Calculated properties

| formula | space group | case | method | remark | result | measured |
|---|---|---|---|---|---|---|
| Co$_{3}$GaGe$_{2}$ | #191 | (0001) slab, terminated by a half layer of Ge over Co$_{3}$Ga | r2SCAN meta-GGA | - | outer atoms move out from slab middle (Ge) -0.08 Å | - |
| K$_{4}$(H$_{2}$P$_{2}$O$_{7}$)$_{2}$·H$_{2}$O | #15 | H interstitial (H$_\text{i}$) | DD-RSH-CAM | - | transition level above valence band (+1/-1) 6.70 eV; transition level below conduction band (+1/-1) 3.74 eV | - |
| silver bismuth sulphide (AgBiS$_{2}$) | #166 | Bi vacancy (V$_\text{Bi}$) | r²SCAN with HSE06 band edges | - | transition level above valence band (+1/-3) 0.24 eV; transition level below conduction band (+1/-3) 0.87 eV | - |
| TmNiB4 (100) | #55 | top layer B, then TmNiB2, B, B and TmNiB | r2SCAN meta-GGA | - | surface energy 3.02 J/m2 | - |
| L12 Pt$_{3}$Zr | #221 | (100) slab, terminated by ZrPt over 2 Pt | r2SCAN meta-GGA | - | work function 4.58 eV | - |
| MgSe$_{2}$Zn | #160 | Mg antisite on the Zn site (Mg$_\text{Zn}$), defect formation energy minimized over growth conditions | r²SCAN+rVV10 with HSE06 band edges | - | formation energy with Fermi level in mid gap -0.01 eV | - |
| BiGaTeO6 | P312 | interstitial H | r²SCAN with HSE06 band edges | - | transition level above valence band (+1/-1) 2.44 eV; transition level below conduction band (+1/-1) 1.14 eV | - |
| Ca9CdO10 | C2/m | In on Cd's site, in the growth that favours it most | r²SCAN with HSE06 band edges | - | formation energy with Fermi level in mid gap -0.02 eV | - |
| monoclinic hafnium(IV) oxide | #14 | H-W pair (H$_\text{i}$–W$_\text{Hf}$) | PBE0 | some electrons of W_Hf–H_i(-2) may be the host's own | binding energy (positive if they attract) (W_Hf(-1) + H_i(-1) → W_Hf–H_i(-2)) -0.02 eV | - |
| AlSb$_{3}$Sr$_{3}$ | #64 | Al-site Co (Co$_\text{Al}$), defect formation energy minimized over growth conditions | r²SCAN+rVV10 with HSE06 band edges | - | formation energy with Fermi level in mid gap 1.29 eV | - |
| Ga$_{2}$S$_{2}$Te | #9 | Ga-site Mg (Mg$_\text{Ga}$), Wyckoff position 4a (0.15, 0.41, 0.48) | HSE06 hybrid DFT | further charges may be stable | transition level above valence band (+1/0) 0.08 eV; transition level below conduction band (+1/0) 2.45 eV; transition level above valence band (0/-1) 0.33 eV; transition level below conduction band (0/-1) 2.20 eV | - |
| CaGe2O5 | Pbam | Al on Ge's site, site 4e at 0 0 0.25 | r²SCAN with HSE06 band edges | further charges may be stable | transition level above valence band (0/-1) 1.35 eV; transition level below conduction band (0/-1) 3.53 eV | - |
| C36 HfZn$_{2}$ | #194 | (10$\bar{1}$0) slab, terminated by Hf$_{4}$Zn$_{2}$ over 2 Zn and, on the other side, terminated by 2 Zn over Hf$_{2}$Zn$_{3}$ | r2SCAN meta-GGA | - | mean surface energy 1.81 J/m²; mean tensile surface stress averaged over directions 1.5 N/m | - |
| LaRh$_{0.5}$Pt$_{0.5}$ | #63 | substitutionally disordered alloy | r2SCAN meta-GGA | - | mixing energy -9.1 meV/atom; interaction parameter -0.073 eV per shared site; density 9.77 g/cm³; volume above Vegard's law 0.0 % | - |
| AgBa$_{2}$In$_{4}$Pd$_{3}$ | #115 | (001) slab, terminated by a half layer of Ba over Pd | r2SCAN meta-GGA | - | work function 2.13 eV | - |
| CaAl2Si2-type As$_{2}$BaCd$_{2}$ | #164 | (10$\bar{1}$2) slab, terminated by a half layer of Ba over Cd | r²SCAN+rVV10 | - | tensile surface stress averaged over directions 0.1 N/m | - |
| As$_{2}$InSe$_{6}$ | #15 | (001) slab, terminated by AsSe over Se | r²SCAN+rVV10 | - | tensile surface stress averaged over directions 0.1 N/m | - |
| Nb3AlC | Cmcm | (130) surface, ending in Al over 3 Nb | r2SCAN meta-GGA | - | work function 4.41 eV | - |
| LaP$_{3}$Si | #14 | P-site S (S$_\text{P}$), reduced coordinates (0.32, 0.71, 0.74), position 4e | DD-RSH-CAM | - | transition level above valence band (+1/0) 1.19 eV; transition level below conduction band (+1/0) 0.02 eV | - |
| Fe$_{2}$P$_{2}$Sr | #139 | - | r2SCAN meta-GGA | - | volume 17.7 Å³/atom | - |
| BaTe | P63/mmc | Ba vacancy, in the growth that favours it most | r²SCAN+rVV10 with HSE06 band edges | - | formation energy with Fermi level at valence band top (charge +2) 2.40 eV; formation energy with Fermi level at valence band top (charge +1) 2.30 eV; formation energy with Fermi level at valence band top (charge 0) 2.42 eV; formation energy with Fermi level at valence band top (charge -1) 2.71 eV; formation energy with Fermi level at valence band top (charge -2) 3.29 eV | - |
| O$_{6}$Sc$_{3}$Zr | #11 | (100) slab, terminated by O over O and Zr | r2SCAN meta-GGA | - | work function 3.55 eV | - |
| Heusler Cu$_{2}$InY | - | (110) slab, terminated by Cu2InY over Cu2InY | r2SCAN meta-GGA | - | tensile surface stress averaged over directions 1.8 N/m | - |
| Y4RhAl | F-43m | neutral Rh vacancy, Rh-rich | r2SCAN meta-GGA | - | formation energy 2.54 eV | - |
| F$_{6}$H$_{6}$O$_{2}$Zr | #15 | (010) slab, terminated by 2 H over 2 F, from the bulk band edges | r²SCAN+rVV10 | - | ionization energy 9.26 eV | - |
| MgO | Fm-3m | (210) surface, ending in half a plane of MgO over MgO, from the bulk band edges | HSE06 hybrid DFT | - | ionization energy 6.24 eV | MgO (Fm-3m): ionisation energy 9.1 eV (UPS) |
| β-sodium metagallate | - | - | r²SCAN with HSE06 band edges | only lower bounds | p type limit above valence band 1.08 eV; n type limit below conduction band -1.04 eV | - |
| rutile tin(IV) oxide | - | Nb-N pair (Nb$_\text{Sn}$–N$_\text{O}$) | HSE06 hybrid DFT | N_O–Nb_Sn(+6) may not be converged; the host may rearrange around N_O–Nb_Sn(+6) | net spin moment (charge +6) 0 μB | - |
| GaInN$_{2}$ | #122 | In-site Ce (Ce$_\text{In}$) | HSE06 hybrid DFT | further charges may be stable | transition level above valence band (+1/0) 1.49 eV; transition level below conduction band (+1/0) 0.01 eV | - |
| 4H-carborundum | - | C-B pair (C$_\text{Si}$–B$_\text{Si}$) | HSE06 hybrid DFT | - | transition level above valence band (+1/0) 0.35 eV; transition level below conduction band (+1/0) 2.79 eV; transition level above valence band (0/-1) 0.84 eV; transition level below conduction band (0/-1) 2.30 eV | - |
| Al$_{2}$O$_{5}$Sr$_{2}$ | #46 | O interstitial (O$_\text{i}$) | r²SCAN with HSE06 band edges | further charges may be stable | emission width at 300 K (electron capture at charge -1) 0.75 eV | - |
| M'-YTaO4 | P2/c | N on O's site, site 4g at 0.27 0.44 0.99 | r²SCAN with HSE06 band edges | further charges may be stable | zero phonon line (electron capture at charge 0) 3.74 eV; relaxation energy (electron capture at charge 0) 1.20 eV; mean phonon energy (electron capture at charge 0) 59 meV; lower bound on the Huang Rhys factor (electron capture at charge 0) 20.5; classical barrier to nonradiative capture (electron capture at charge 0) 1.34 eV; emission peak if radiative (electron capture at charge 0) 2.54 eV | - |